{"formula": "HfTiNbN3", "sg": "C2", "case": "As substituting for N (site 2 of 3), 1 in 15", "xc": "revPBE", "remark": "doubtful: it includes the strain energy of another functional's geometry", "substitution energy [eV]": 4.84}
{"formula": "LaYSb2 (11-20)", "sg": "R-3m, no. 166", "case": "4.5 Å slab", "xc": "DFT-PBE", "surface energy [J/m²]": 0.81}
{"formula": "O1-CoO2", "xc": "rev-vdW-DF2", "density of states within about 0.2 eV of the Fermi level [states/eV per atom]": 0.912, "mean Fermi velocity [10⁵ m/s]": 1.652, "spin polarisation near the Fermi level [%]": -40.56, "largest spin moment on one atom [μB]": 0.493}
{"formula": "CsRbTeBr6", "sg": "F-43m, no. 216", "case": "neutral Rb vacancy defect (Vac(Rb)), 36-atom supercell", "xc": "DFT-PBE", "net spin moment of the cell [μB]": 0.994, "largest spin moment on one atom [μB]": 0.029}
{"formula": "HfPtSi2 (0 1 0)", "sg": "Pmc21, no. 26", "case": "6.8 Å slab", "xc": "DFT-r2SCAN", "work function [eV]": 3.46}
{"formula": "CaBi2 (0 0 1)", "sg": "Cmcm, no. 63", "case": "9.1 Å slab", "xc": "AM05", "surface energy [J/m²]": 0.58}
{"formula": "ordered Ba0.25Sr0.75MnO3", "sg": "P-6m2, no. 187", "xc": "DFT-PBE", "remark": "not the ground state", "largest spin moment on one atom [μB]": 2.695}
{"formula": "Hf7ZrC8", "sg": "C2/m", "xc": "PET-OMat-S (machine-learned potential)", "shear modulus (Hill average) [GPa]": 165.3, "Young's modulus (Hill average) [GPa]": 400.7, "Poisson's ratio (Hill average)": 0.212}
{"formula": "In2AlPAs2 (0 1 0)", "sg": "Cm, no. 8", "case": "8.4 Å slab", "xc": "DFT-r2SCAN", "electron affinity [eV]": 3.85}
{"formula": "corundum-type In2O3 (0001)", "case": "7.4 Å slab", "xc": "DFT-PBE", "electron affinity [eV]": 5.01, "lab value": "In2O3 (Ia-3): electron affinity 4.45 eV"}
{"formula": "GaP", "case": "(110)-oriented slab, approximately 8 Å thick, with Sb on the outermost P sites", "xc": "DFT-PBEsol", "ionization energy [eV]": 4.04}
{"formula": "ZrSn2SeS5", "case": "free-standing 2D crystal", "xc": "DFT-PBEsol", "remark": "doubtful", "ionization energy [eV]": 6.34}